Calculated properties

| Crystal | Symmetry | Case | Theory | Calculated minimum direct band gap [eV] | measured |
|---|---|---|---|---|---|
| LuPO4 | I41/a | (001) surface, 13.7 Å film | HISS | 7.674 | bulk LuPO4 (I41/amd): band gap = 8.3 eV |